First-principles data

[GGA-PBEsol] InAl2F9 (No. 123), at p = 3 GPa: volume change = -2.507 %
[r2SCAN meta-GGA] Cu2NF (P-4m2), at 10 GPa: volume change = -7.423 %